Simulation summary

Crystal  Method  Result
Mo Σ5(310) GB + 2 C_i (sites 1, 3) in a ×3 cell  PET-MAD (a learned potential)  segregation energy per defect -1.09 eV; boundary energy 0.906 J/m²; excess volume 0.412 Å
Σ5(310) grain boundary in Mo with S at interstitial site 1 (2-fold supercell)  PET-MAD (a learned potential)  segregation energy per defect -2.66 eV; excess volume 0.505 Å
vacancy-containing Ru (314̄0) GB (model 2, open lattice site vacant)  PET-MAD (a learned potential)  segregation energy per defect -0.31 eV; boundary energy 2.47 J/m²; excess volume 0.562 Å
Σ17(223) grain boundary in Cu with S at interstitial site 2 and vacancies at the loose and tight sites  PET-MAD (a learned potential)  segregation energy per defect -0.767 eV; excess volume 0.762 Å
(101̄4) grain boundary in ruthenium with carbon filling interstices 1 and 2 and sulfur replacing the host atom at the crowded site  PET-MAD (a learned potential)  segregation energy per defect -1.00 eV; boundary energy -0.187 J/m²; excess volume 0.739 Å
a Σ5(210) grain boundary in Cu, second form, with C in hole 1, in a 2-fold cell  PET-MAD (a learned potential)  segregation energy per defect -0.797 eV; boundary energy 0.832 J/m²; excess volume 0.313 Å
Ru (112̄2) GB with C at both interstitial site 1 and the small-volume substitutional site  PET-MAD (a learned potential)  segregation energy per defect 0.36 eV; boundary energy 1.02 J/m²; excess volume 0.847 Å
a (11-22) grain boundary in Ru with S for its roomy atom  PET-MAD (a learned potential)  segregation energy per defect 0.221 eV; boundary energy 0.684 J/m²; excess volume 0.739 Å